Simulation summary

## Y2ZrIn [P4/mmm, no. 123]
DFT-r2SCAN results
Drude plasma frequency: 3.02 eV
root mean square (RMS) electron velocity on the Fermi surface: 3.82 ×10⁵ m/s
ρ_0λ product: 21.6 ×10⁻¹⁶ Ω m²
minimum plasma frequency: 2.16 eV
maximum Drude plasma frequency: 3.38 eV
resistivity × MFP along the best axis: 17.8 ×10⁻¹⁶ Ω m²

## Y3Fe7B2 [P63/mmc]
DFT-r2SCAN results
average QTAIM atomic volume of Y: 14.6 Å^3
average QTAIM atomic volume of Fe: 14.9 Å^3
average QTAIM atomic volume of B: 10.4 Å^3

## Sr3Fe2RhO9 [P4/mmm, no. 123]
r2SCAN+U results
average QTAIM atomic volume of Sr: 15.4 Å^3
average QTAIM atomic volume of Fe: 6.8 Å^3
average QTAIM atomic volume of Rh: 10.0 Å^3
average QTAIM atomic volume of O: 11.8 Å^3

## LaPt2Zn [Pmmn, no. 59]
DFT-r2SCAN results
mean net atomic charge of La from Bader analysis: 1.67 e
mean net atomic charge of Pt from Bader analysis: -1.05 e
mean net atomic charge of Zn from Bader analysis: 0.43 e